Computed values

## Zr2V3Mn in No. 166
PET-OMat-S (machine-learned potential) results
volume: 16.0 Å³ per atom

## Al4NPAs2 in No. 6
r2SCAN meta-GGA results
volume: 18.5 Å³ per atom

## Ca2Si3GeO10 in No. 2
r2SCAN meta-GGA results
volume: 10.4 Å³ per atom

## RbKCa2P2 in P4mm
r2SCAN meta-GGA results
volume: 32.2 Å³ per atom

## TiPd2In in No. 123
r2SCAN+D3(BJ)-ATM results
volume: 16.5 Å³ per atom

## Hf2O in No. 164
HISS results
volume: 15.2 Å³ per atom

## Cu2CdSiSeSTe2 in No. 1
r2SCAN meta-GGA results
volume: 24.1 Å³ per atom

## Si7C in No. 38
HSEsol results
volume: 17.1 Å³ per atom